Calculated properties

Within Boltzmann equation in r2SCAN, MgAl2SiAs4 [I-42m] (temperature: 300) is found to have a mean lattice thermal conductivity in r2SCAN at 300 K of 36.8 W/(m K), a lattice thermal conductivity in its worst direction at 300 K by the Boltzmann equation in r2SCAN of 36.62 W/(m K), a ratio of the best direction's lattice thermal conductivity to the worst's at 300 K by the Boltzmann equation in r2SCAN of 1.02, a mean width of the phonons, as a share of their frequency, at 300 K by the Boltzmann equation in r2SCAN of 0.42 % and a share of the lattice thermal conductivity that is tunnelling between modes at 300 K by the Boltzmann equation in r2SCAN of 0.21 %.
Within r²SCAN, CaLaBeAl3Si4 [P3m1] is found to have a net magnetic moment of 0.0 μB/atom.